Simulation summary

r²SCAN + T-matrix and Boltzmann transport run on wurtzite AlN in P63mc, O on N's site, charge -1, O relaxed off the site, no free-carrier scattering, 1e20 defects/cm³ (remark: this method missed its lab check on dopants that give free carriers; the defect's scattering is probably a little low) finished: mean phonon-defect scattering rate τ⁻¹ at 2 THz from the force-constant perturbation V_K alone = 18 ns⁻¹, mean phonon-defect scattering rate τ⁻¹ at 3 THz from the force-constant perturbation V_K alone = 120 ns⁻¹, mean phonon-defect scattering rate τ⁻¹ at 4 THz from the force-constant perturbation V_K alone = 32 ns⁻¹, mean phonon-defect scattering rate τ⁻¹ at 6 THz from the force-constant perturbation V_K alone = 120 ns⁻¹, mean phonon-defect scattering rate τ⁻¹ at 8 THz from the force-constant perturbation V_K alone = 110 ns⁻¹, mean phonon-defect scattering rate τ⁻¹ at 12 THz from the force-constant perturbation V_K alone = 120 ns⁻¹
PBEsol (partly with r²SCAN force constants) + T-matrix and Boltzmann transport run on diamond cubic Si in Fd-3m, Bi on Si's site, charge +1, no free-carrier scattering, 1e20 defects/cm³ (remark: the same calculation in r2SCAN missed its lab check on dopants that give free carriers; from a small supercell, whose images affect the defect strongly) finished: mean phonon-defect scattering rate τ⁻¹ at 1 THz from the force-constant perturbation V_K alone = 0.013 ns⁻¹, mean phonon-defect scattering rate τ⁻¹ at 1.5 THz from the force-constant perturbation V_K alone = 0.079 ns⁻¹, mean phonon-defect scattering rate τ⁻¹ at 2 THz from the force-constant perturbation V_K alone = 0.35 ns⁻¹, mean phonon-defect scattering rate τ⁻¹ at 3 THz from the force-constant perturbation V_K alone = 18 ns⁻¹, mean phonon-defect scattering rate τ⁻¹ at 4 THz from the force-constant perturbation V_K alone = 59 ns⁻¹, mean phonon-defect scattering rate τ⁻¹ at 6 THz from the force-constant perturbation V_K alone = 35 ns⁻¹
PBEsol (partly with r²SCAN force constants) + T-matrix and Boltzmann transport run on zinc blende GaP in F-43m, No. 216, Cuᵢ defect, q = +1, n_def = 1 × 10²⁰ cm⁻³, no scattering by free carriers (remark: the same calculation in r2SCAN missed its lab check on dopants that give free carriers; the defect's scattering is probably a little low) finished: mean phonon-defect scattering rate τ⁻¹ at 0.5 THz from the force-constant perturbation V_K alone = 0.0044 ns⁻¹, mean phonon-defect scattering rate τ⁻¹ at 1 THz from the force-constant perturbation V_K alone = 0.095 ns⁻¹, mean phonon-defect scattering rate τ⁻¹ at 1.5 THz from the force-constant perturbation V_K alone = 0.94 ns⁻¹, mean phonon-defect scattering rate τ⁻¹ at 2 THz from the force-constant perturbation V_K alone = 14 ns⁻¹, mean phonon-defect scattering rate τ⁻¹ at 3 THz from the force-constant perturbation V_K alone = 28 ns⁻¹
r²SCAN + T-matrix and Boltzmann transport run on ZB GaAs, N_As defect, uncharged defects, concentration 1×10^20 cm^-3 (remark: this method missed its lab check) finished: mean phonon-defect scattering rate τ⁻¹ at 0.5 THz from the force-constant perturbation V_K alone = 0.0015 ns⁻¹, mean phonon-defect scattering rate τ⁻¹ at 1 THz from the force-constant perturbation V_K alone = 0.071 ns⁻¹, mean phonon-defect scattering rate τ⁻¹ at 1.5 THz from the force-constant perturbation V_K alone = 1.1 ns⁻¹, mean phonon-defect scattering rate τ⁻¹ at 2 THz from the force-constant perturbation V_K alone = 9.4 ns⁻¹, mean phonon-defect scattering rate τ⁻¹ at 3 THz from the force-constant perturbation V_K alone = 67 ns⁻¹, mean phonon-defect scattering rate τ⁻¹ at 4 THz from the force-constant perturbation V_K alone = 5.5 ns⁻¹
HSE06 (partly with r²SCAN force constants) + T-matrix and Boltzmann transport run on alpha-Al₂O₃, Cd_Al defect, q = -1, n_def = 1 × 10²⁰ cm⁻³, no scattering by free carriers (remark: the same calculation in r2SCAN missed its lab check on dopants that give free carriers; the defect's scattering is probably a little low) finished: mean phonon-defect scattering rate τ⁻¹ at 2 THz from the force-constant perturbation V_K alone = 0.39 ns⁻¹, mean phonon-defect scattering rate τ⁻¹ at 3 THz from the force-constant perturbation V_K alone = 2.1 ns⁻¹, mean phonon-defect scattering rate τ⁻¹ at 4 THz from the force-constant perturbation V_K alone = 7.7 ns⁻¹, mean phonon-defect scattering rate τ⁻¹ at 6 THz from the force-constant perturbation V_K alone = 92 ns⁻¹, mean phonon-defect scattering rate τ⁻¹ at 8 THz from the force-constant perturbation V_K alone = 110 ns⁻¹, mean phonon-defect scattering rate τ⁻¹ at 12 THz from the force-constant perturbation V_K alone = 150 ns⁻¹
HSE06 (partly with r²SCAN force constants) + T-matrix and Boltzmann transport run on zinc blende AlP in F-43m, No. 216, Si_Al defect, q = +1, n_def = 1 × 10²⁰ cm⁻³, no scattering by free carriers (remark: the same calculation in r2SCAN missed its lab check on dopants that give free carriers; the defect's scattering is probably a little low) finished: mean phonon-defect scattering rate τ⁻¹ at 1 THz from the force-constant perturbation V_K alone = 0.012 ns⁻¹, mean phonon-defect scattering rate τ⁻¹ at 1.5 THz from the force-constant perturbation V_K alone = 0.065 ns⁻¹, mean phonon-defect scattering rate τ⁻¹ at 2 THz from the force-constant perturbation V_K alone = 0.24 ns⁻¹, mean phonon-defect scattering rate τ⁻¹ at 3 THz from the force-constant perturbation V_K alone = 2.9 ns⁻¹, mean phonon-defect scattering rate τ⁻¹ at 4 THz from the force-constant perturbation V_K alone = 16 ns⁻¹, mean phonon-defect scattering rate τ⁻¹ at 6 THz from the force-constant perturbation V_K alone = 39 ns⁻¹
r²SCAN + T-matrix and Boltzmann transport run on c-BN, Cᵢ defect, q = +1, S = 1/2, n_def = 1 × 10²⁰ cm⁻³, no scattering by free electrons or holes (remark: this method missed its lab check on dopants that give free carriers; the defect's scattering is probably a little low; leaves out scattering by the defect's spin or reorientation) finished: mean phonon-defect scattering rate τ⁻¹ at 3 THz from the force-constant perturbation V_K alone = 0.29 ns⁻¹, mean phonon-defect scattering rate τ⁻¹ at 4 THz from the force-constant perturbation V_K alone = 1.0 ns⁻¹, mean phonon-defect scattering rate τ⁻¹ at 6 THz from the force-constant perturbation V_K alone = 7.2 ns⁻¹, mean phonon-defect scattering rate τ⁻¹ at 8 THz from the force-constant perturbation V_K alone = 38 ns⁻¹, mean phonon-defect scattering rate τ⁻¹ at 12 THz from the force-constant perturbation V_K alone = 170 ns⁻¹, mean phonon-defect scattering rate τ⁻¹ at 16 THz from the force-constant perturbation V_K alone = 110 ns⁻¹
PBEsol (partly with r²SCAN force constants) + T-matrix and Boltzmann transport run on bixbyite In2O3 in Ia-3, interstitial B, charge +3, no free-carrier scattering, 1e20 defects/cm³ (remark: the same calculation in r2SCAN missed its lab check on dopants that give free carriers; the defect's scattering is probably a little low) finished: mean phonon-defect scattering rate τ⁻¹ at 0.5 THz from the force-constant perturbation V_K alone = 0.23 ns⁻¹, mean phonon-defect scattering rate τ⁻¹ at 1 THz from the force-constant perturbation V_K alone = 4.0 ns⁻¹, mean phonon-defect scattering rate τ⁻¹ at 1.5 THz from the force-constant perturbation V_K alone = 24 ns⁻¹, mean phonon-defect scattering rate τ⁻¹ at 2 THz from the force-constant perturbation V_K alone = 80 ns⁻¹, mean phonon-defect scattering rate τ⁻¹ at 3 THz from the force-constant perturbation V_K alone = 140 ns⁻¹, mean phonon-defect scattering rate τ⁻¹ at 4 THz from the force-constant perturbation V_K alone = 130 ns⁻¹
r²SCAN + T-matrix and Boltzmann transport run on alpha-Ge, Cr_Ge defect, 1 × 10^20 defects per cm^3, each with charge -1 and 3 unpaired electrons, no phonon scattering by free carriers (remark: this method missed its lab check on dopants that give free carriers; leaves out scattering by the defect's spin or reorientation) finished: mean phonon-defect scattering rate τ⁻¹ at 0.5 THz from the force-constant perturbation V_K alone = 1.3 ns⁻¹, mean phonon-defect scattering rate τ⁻¹ at 1 THz from the force-constant perturbation V_K alone = 250 ns⁻¹, mean phonon-defect scattering rate τ⁻¹ at 1.5 THz from the force-constant perturbation V_K alone = 66 ns⁻¹, mean phonon-defect scattering rate τ⁻¹ at 2 THz from the force-constant perturbation V_K alone = 91 ns⁻¹, mean phonon-defect scattering rate τ⁻¹ at 3 THz from the force-constant perturbation V_K alone = 70 ns⁻¹, mean phonon-defect scattering rate τ⁻¹ at 4 THz from the force-constant perturbation V_K alone = 12 ns⁻¹
r²SCAN + T-matrix and Boltzmann transport run on cubic BP, F_P defect, neutral charge state, relaxed off-site F, defect density 1e20 cm^-3 (remark: this method missed its lab check) finished: mean phonon-defect scattering rate τ⁻¹ at 1.5 THz from the force-constant perturbation V_K alone = 0.24 ns⁻¹, mean phonon-defect scattering rate τ⁻¹ at 2 THz from the force-constant perturbation V_K alone = 0.95 ns⁻¹, mean phonon-defect scattering rate τ⁻¹ at 3 THz from the force-constant perturbation V_K alone = 21 ns⁻¹, mean phonon-defect scattering rate τ⁻¹ at 4 THz from the force-constant perturbation V_K alone = 100 ns⁻¹, mean phonon-defect scattering rate τ⁻¹ at 6 THz from the force-constant perturbation V_K alone = 130 ns⁻¹, mean phonon-defect scattering rate τ⁻¹ at 8 THz from the force-constant perturbation V_K alone = 130 ns⁻¹
HSE06 (partly with r²SCAN force constants) + T-matrix and Boltzmann transport run on 4H-SiC, B_C defect, 4H phase, carbon k position, q = -1, 1×10²⁶ defects/m³, no scattering by free electrons or holes (remark: the same calculation in r2SCAN missed its lab check on dopants that give free carriers; the defect's scattering is probably a little low; the change in the bonds probably reaches beyond the atoms calculated) finished: mean phonon-defect scattering rate τ⁻¹ at 2 THz from the force-constant perturbation V_K alone = 0.012 ns⁻¹, mean phonon-defect scattering rate τ⁻¹ at 3 THz from the force-constant perturbation V_K alone = 0.060 ns⁻¹, mean phonon-defect scattering rate τ⁻¹ at 4 THz from the force-constant perturbation V_K alone = 0.19 ns⁻¹, mean phonon-defect scattering rate τ⁻¹ at 6 THz from the force-constant perturbation V_K alone = 1.2 ns⁻¹, mean phonon-defect scattering rate τ⁻¹ at 8 THz from the force-constant perturbation V_K alone = 9.1 ns⁻¹, mean phonon-defect scattering rate τ⁻¹ at 12 THz from the force-constant perturbation V_K alone = 19 ns⁻¹
r²SCAN + T-matrix and Boltzmann transport run on MgO in Fm-3m, No. 225, In_Mg defect, q = +1, n_def = 1 × 10²⁰ cm⁻³, no scattering by free carriers (remark: this method missed its lab check on dopants that give free carriers; the defect's scattering is probably a little low) finished: mean phonon-defect scattering rate τ⁻¹ at 2 THz from the force-constant perturbation V_K alone = 0.095 ns⁻¹, mean phonon-defect scattering rate τ⁻¹ at 3 THz from the force-constant perturbation V_K alone = 0.44 ns⁻¹, mean phonon-defect scattering rate τ⁻¹ at 4 THz from the force-constant perturbation V_K alone = 1.4 ns⁻¹, mean phonon-defect scattering rate τ⁻¹ at 6 THz from the force-constant perturbation V_K alone = 6.7 ns⁻¹, mean phonon-defect scattering rate τ⁻¹ at 8 THz from the force-constant perturbation V_K alone = 28 ns⁻¹, mean phonon-defect scattering rate τ⁻¹ at 12 THz from the force-constant perturbation V_K alone = 140 ns⁻¹
r²SCAN + T-matrix and Boltzmann transport run on zinc blende GeSi, Nᵢ defect, ordered model, q = -1, n_def = 1×10²⁰ cm⁻³, without phonon-carrier scattering (remark: this method missed its lab check on dopants that give free carriers; the real, disordered material conducts heat much less well) finished: mean phonon-defect scattering rate τ⁻¹ at 0.5 THz from the force-constant perturbation V_K alone = 0.019 ns⁻¹, mean phonon-defect scattering rate τ⁻¹ at 1 THz from the force-constant perturbation V_K alone = 0.34 ns⁻¹, mean phonon-defect scattering rate τ⁻¹ at 1.5 THz from the force-constant perturbation V_K alone = 2.4 ns⁻¹, mean phonon-defect scattering rate τ⁻¹ at 2 THz from the force-constant perturbation V_K alone = 18 ns⁻¹, mean phonon-defect scattering rate τ⁻¹ at 3 THz from the force-constant perturbation V_K alone = 68 ns⁻¹, mean phonon-defect scattering rate τ⁻¹ at 4 THz from the force-constant perturbation V_K alone = 55 ns⁻¹
r²SCAN + T-matrix and Boltzmann transport run on beta-Ga2O3 in C2/m, Sc on Ga's site, octahedral Ga site, neutral, 1e20 defects/cm³ (remark: this method missed its lab check; the longest shear waves are probably too slow) finished: mean phonon-defect scattering rate τ⁻¹ at 1 THz from the force-constant perturbation V_K alone = 0.046 ns⁻¹
PBEsol (partly with r²SCAN force constants) + T-matrix and Boltzmann transport run on β-Si₃N₄, Feᵢ defect, 1 × 10^20 defects per cm^3, each with charge +1 and 3 unpaired electrons, no phonon scattering by free carriers (remark: the same calculation in r2SCAN missed its lab check on dopants that give free carriers; the defect's scattering is probably a little low; leaves out scattering by the defect's spin or reorientation; this method makes the pure crystal's conductivity far too high) finished: mean phonon-defect scattering rate τ⁻¹ at 2 THz from the force-constant perturbation V_K alone = 0.16 ns⁻¹, mean phonon-defect scattering rate τ⁻¹ at 3 THz from the force-constant perturbation V_K alone = 1.2 ns⁻¹, mean phonon-defect scattering rate τ⁻¹ at 4 THz from the force-constant perturbation V_K alone = 1.6 ns⁻¹, mean phonon-defect scattering rate τ⁻¹ at 6 THz from the force-constant perturbation V_K alone = 14 ns⁻¹, mean phonon-defect scattering rate τ⁻¹ at 8 THz from the force-constant perturbation V_K alone = 34 ns⁻¹, mean phonon-defect scattering rate τ⁻¹ at 12 THz from the force-constant perturbation V_K alone = 35 ns⁻¹
r²SCAN + T-matrix and Boltzmann transport run on cubic InP in F-43m, No. 216, F_P defect, charge state 0, off-center F resembling a vacancy-interstitial pair, defect density 1e20 cm⁻³ (remark: this method missed its lab check; rough, as an atom is too loosely held to be harmonic) finished: mean phonon-defect scattering rate τ⁻¹ at 0.5 THz from the force-constant perturbation V_K alone = 0.39 ns⁻¹, mean phonon-defect scattering rate τ⁻¹ at 1 THz from the force-constant perturbation V_K alone = 22 ns⁻¹, mean phonon-defect scattering rate τ⁻¹ at 1.5 THz from the force-constant perturbation V_K alone = 75 ns⁻¹, mean phonon-defect scattering rate τ⁻¹ at 2 THz from the force-constant perturbation V_K alone = 63 ns⁻¹, mean phonon-defect scattering rate τ⁻¹ at 3 THz from the force-constant perturbation V_K alone = 100 ns⁻¹